DFT results

| Formula | Case | Method | Remark | Result |
|---|---|---|---|---|
| adsorbed AlH2Cl on Al/Ru-terminated RuAl(110) | - | r2SCAN+rVV10//rev-vdW-DF2 | the same calculation in rev-vdW-DF2 missed its lab check on binding energies; the slab's lower magnetic state isn't used | harmonic free energy of adsorption at 10 Pa (200 °C) -3.13 eV; harmonic free energy of adsorption at 10 Pa (300 °C) -2.89 eV; harmonic free energy of adsorption at 10 Pa (400 °C) -2.65 eV |
| Al(iPr-amd)I2 adsorbed on Al/Cu-terminated θ-CuAl2(101) | iPr-amd: N,N'-diisopropylacetamidinate | optB88-vdW//rev-vdW-DF2 | the same calculation in rev-vdW-DF2 missed its lab check on binding energies; some starts fell apart, so it may be short-lived | harmonic free energy of adsorption at 10 Pa (200 °C) 0.16 eV; harmonic free energy of adsorption at 10 Pa (300 °C) 0.49 eV; harmonic free energy of adsorption at 10 Pa (400 °C) 0.81 eV |
| Ni(CH2CHCH2)2 adsorbed on the (010) surface of NiSi with mixed Ni/Si termination (lattice parameters b < a < c) | - | r2SCAN+rVV10//rev-vdW-DF2 | the same calculation in rev-vdW-DF2 missed its lab check on binding energies; some starts fell apart, so it may be short-lived | harmonic free energy of adsorption at 10 Pa (200 °C) -2.53 eV; harmonic free energy of adsorption at 10 Pa (300 °C) -2.22 eV; harmonic free energy of adsorption at 10 Pa (400 °C) -1.92 eV |
| (CH3)2NNH2 adsorbed on Co(0001) | - | optB88-vdW//rev-vdW-DF2 | the same calculation in rev-vdW-DF2 missed its lab check on binding energies | harmonic free energy of adsorption at 10 Pa (200 °C) 0.01 eV; harmonic free energy of adsorption at 10 Pa (300 °C) 0.28 eV; harmonic free energy of adsorption at 10 Pa (400 °C) 0.55 eV |
| Al(CH3CH(CH2)CH3)2(Me-amd) adsorbed on Al/Ir-terminated IrAl(110) | Me-amd: N,N'-dimethylacetamidinate | r2SCAN+rVV10//rev-vdW-DF2 | the same calculation in rev-vdW-DF2 missed its lab check on binding energies | harmonic free energy of adsorption at 10 Pa (400 °C) -0.27 eV |
| (CH3)2NNH2 adsorbed on Pt(111) | - | rev-vdW-DF2 | this method missed its lab check on binding energies | harmonic free energy of adsorption at 10 Pa (200 °C) -0.42 eV; harmonic free energy of adsorption at 10 Pa (300 °C) -0.16 eV; harmonic free energy of adsorption at 10 Pa (400 °C) 0.10 eV |
| CO adsorbed on the (10-11) facet of Ni2Al3 with Al as the terminating layer | - | RPBE//rev-vdW-DF2 | the same calculation in rev-vdW-DF2 missed its lab check on binding energies | harmonic free energy of adsorption at 10 Pa (200 °C) 0.47 eV; harmonic free energy of adsorption at 10 Pa (300 °C) 0.72 eV; harmonic free energy of adsorption at 10 Pa (400 °C) 0.97 eV |
| ZnCl2 adsorbate on W(110) | - | rev-vdW-DF2 | this method missed its lab check on binding energies; some starts fell apart, so it may be short-lived | harmonic free energy of adsorption at 10 Pa (200 °C) -1.09 eV; harmonic free energy of adsorption at 10 Pa (300 °C) -0.86 eV; harmonic free energy of adsorption at 10 Pa (400 °C) -0.64 eV |